Calculated properties

Task: estimate the r2SCAN result for Y4AuS3 (Cmmm, no. 65).
Answer: real relative permittivity (n² − k²) at 633 nm -1.3 and imaginary relative permittivity (2nk) at 633 nm 11